First-principles data

crystal  system  method  remark  result
polar o-Hf₀.₅Zr₀.₅O₂ with 6.25% of the cations replaced by Ce  (001)-oriented film at +2% epitaxial strain, biaxial, one Hf₁₅Zr₁₅Ce₂O₆₄ special quasirandom structure, uniform switching in which polar layers become spacers and vice versa  r²SCAN  the same calculation in r2SCAN+rVV10 missed its lab check; real films switch at far lower fields  intrinsic coercive field from the maximum slope of the switching path, forward 21.2 MV/cm; E_c (intrinsic, max. path slope, backward) 22.8 MV/cm
the reaction P(CH3)2* → PCH3* + CH3* on Al-terminated θ-CuAl2(001)  -  rev-vdW-DF2  -  P-C bond length in the transition state (breaking bond) 2.26 Å; imaginary frequency of the transition state (magnitude, rigid slab) 457 1/cm; q_ads(TS), net Bader charge -1.34 e; ZPE(TS) − ZPE(reactant state) -0.09 eV
B2 TiRe  -  GGA-PBEsol  not checked against measurements  ballistic conductance per unit area across the (001) plane 1.24 ×10¹⁵ S/m²; ballistic conductance per unit area across the (110) plane 1.20 ×10¹⁵ S/m²; ballistic conductance per unit area across the (111) plane 1.21 ×10¹⁵ S/m²; orientation-averaged ballistic conductance per unit area 1.21 ×10¹⁵ S/m²
Cu (111), bare  full inhibitor layer of butyl(dimethylamino)dimethylsilane (bound by SiMe2(nBu)(NMe2) → SiC8H20N* + ½ H2), 1.48 nm² slab cell, inhibitor loading 1.3 molecules/nm²  optB88-vdW//r2SCAN+rVV10  r2SCAN+rVV10 missed its lab check on layers' densities and losses  total reaction energy of the layer divided by its number of molecules -0.43 eV; ΔE for re-adding the most weakly bound molecule to the layer -0.55 eV
an isolated pair of neutral Sr and Cd atoms  lowest electronic state found, relative to the separate atoms  scalar-relativistic ωB97M-V  not checked against measurements  interatomic potential at 3.5 Å 0.023 eV
SiO₂(101) (α-cristobalite, 4.9 single silanols/nm²)  band of the antisymmetric Si-O stretch of O bonded to two Si (one mode per cell) at the reacting site after the step O-H* + SiMe3Cl → O-SiMe2Cl* + CH4, cell area 1.6 nm²  rev-vdW-DF2  the product may have lower forms  average length of the stretching bonds 1.635 Å
substitutional silver on an tungsten site in a-WSi₂  site average  PBEsol on r2SCAN geometries  not checked against measurements; a learned potential made the glass; some hops differ from the host atom's; sites were chosen for an easy hop of the host's atom  binding energy with an adjacent tungsten vacancy, positive when binding is favorable 0.47 eV
180° domain wall on (010) in polar orthorhombic (Pca21) Hf₀.₅Zr₀.₅O₂  with the tetragonal pattern reversed and the polar layers shifted by half a cell, cations ordered in planes that alternate along c, at +2% biaxial strain across the polar axis  r²SCAN  not checked against measurements  difference in polarization between the two sides of the wall, O staying in its cation tetrahedron 86.3 μC/cm2
vdW bilayer of GaS with zero twist angle and AbbA BccB stacking  stacking listed bottom to top, anions in uppercase, symmetric dual-gate doping, electronic temperature 300 K, fixed atomic positions  rev-vdW-DF2 with spin-orbit coupling  not checked against measurements; rough if the carriers fill a light pocket  Fermi level relative to the valence band maximum at a hole density of 3×10¹³ cm⁻² 31 meV; Fermi level relative to the valence band maximum at a hole density of 1×10¹³ cm⁻² 63 meV; Fermi level relative to the valence band maximum at a hole density of 0.3×10¹³ cm⁻² 96 meV; Fermi level relative to the conduction band minimum at an electron density of 0.3×10¹³ cm⁻² -33 meV; Fermi level relative to the conduction band minimum at an electron density of 1×10¹³ cm⁻² 7 meV; Fermi level relative to the conduction band minimum at an electron density of 3×10¹³ cm⁻² 60 meV
Mg-doped rutile TiO₂ with 1 Mg replacing Ti and 1 O vacancy per 8 formula units  energetically preferred among the configurations studied, no residual stress, space group No. 8 (Cm), a ≤ b (ideal rutile host axes), monodomain at 0 K with strain held fixed  LDA  the same calculation in r2SCAN+rVV10 missed its lab check; the cell is polar, so this may be a frozen ferroelectric's response; undoped rutile TiO2 comes out much too soft  orientationally averaged static dielectric constant 70.6; ε_s along a 63.0; static relative permittivity along the b axis 63.0; static relative permittivity along the c axis 85.7
m-HfO₂(001) surface hydroxylated with 7.6 bridge-bonded OH per nm²  reaction O-H* + (O)2Hf(NEtMe)2* → (O)3Hf(NEtMe)* + HNEtMe (later ligand exchange; following O-H* + Hf(NEtMe)4 → O-Hf(NEtMe)3* + HNEtMe and then O-H* + O-Hf(NEtMe)3* → (O)2Hf(NEtMe)2* + HNEtMe; the grafted Hf is bonded to three O of the surface), 1.06 nm² surface cell  ωB97M-V//r2SCAN+rVV10  not checked against measurements; may be largely strain  ΔE to the non-interacting products (reaction energy) 1.03 eV; reaction energy with products still adsorbed -0.33 eV; ΔE_des of the gaseous product 1.36 eV
aqueous cleavage of the Si-C bond of Si(OH)3-CH2SiH3 (a cluster model of SiC or SiCO) by OH⁻ with N(CH3)4⁺  reactants plus 3 explicit H2O, preformed etchant complex conc. 1 M, associative mechanism  LC-ωPBE-D3(BJ)/SMD//B3LYP-D4  this method missed its lab check  relative Gibbs energy of the pre-reactive complex (25 °C, separated reactants as zero) -10.7 kJ mol⁻¹; first transition-state free energy referenced to the reactants at infinite separation (silicon–oxygen bond formation, 25 °C) 53.4 kJ mol⁻¹; Gibbs free energy of the intermediate (adduct) relative to the separated reactants at 25 °C 24.9 kJ mol⁻¹; ΔG‡(TS2) with respect to the separated reactants for Si–C scission with H transfer at 25 °C 105.8 kJ mol⁻¹; Gibbs free energy change from the separated reactants to the product complex at 25 °C -89.7 kJ mol⁻¹